Computed values

[r²SCAN+rVV10] P42/nmc Nb4O5(100) on Cmc21 Si2N2O(110) (remark: this method failed a lab check: work of separation): work of separation = 2.94 J m⁻²
[r2SCAN meta-GGA] interface between ScTi and a-Al2O3 (remark: a learned potential made the glass): workfunction of the detached gate metal = 3.127 eV, rigid work of separation = 4.586 J m⁻²
[a dielectric-dependent hybrid+SOC] PbSn0.25Ti0.75O3/KTaO3 heterostructure (substrate: SrTiO3(001)): valence band offset ΔEv (positive if lower in KTaO3) = 1.169 eV, theoretical band gap Eg of PbSn0.25Ti0.75O3 = 2.545 eV, theoretical band gap Eg of KTaO3 = 3.854 eV
[r²SCAN with HSE06 band edges] Al on BeTe(001) (remark: this method failed a lab check: a barrier's change between two contacts on one III–V crystal; this method failed a lab check: a barrier's change between two nitrides or other such compounds on Si or Ge): n-type Schottky barrier height = 1.41 eV, p-type Schottky barrier height = 1.00 eV
[r²SCAN+rVV10 with HSE06 band edges] I4/mmm Ca4Bi2O(001) on Pnma GeSe(100): valence band offset ΔEv (positive if lower in GeSe) = 1.28 eV, conduction band offset ΔEc (positive if lower in GeSe) = 0.87 eV
[r²SCAN+rVV10 with HSE06 band edges] cubic ZrIr3 (100) on top of orthorhombic SrSnO3 (010) (remark: this method failed a lab check: a barrier's change between two metals on one substrate): n-type Schottky barrier height = 0.60 eV, p-type Schottky barrier height = 2.98 eV
[r²SCAN+rVV10 with HSE06 band edges] cubic Ir (100) on top of cubic CdSe (100) (remark: this method failed a lab check: a barrier's change between two metals on one substrate): n-type Schottky barrier height = 0.63 eV, p-type Schottky barrier height = 0.76 eV
[r²SCAN+rVV10] Sc(0001) on Nb2C(01−12) (anti-CdI2 structure): work of separation = 3.42 J m⁻², adhesion energy Wad (capped at twice the metal's surface energy) = 3.00 J m⁻², Young's contact angle = 0 deg, separation between the metal and substrate slabs = 1.78 Å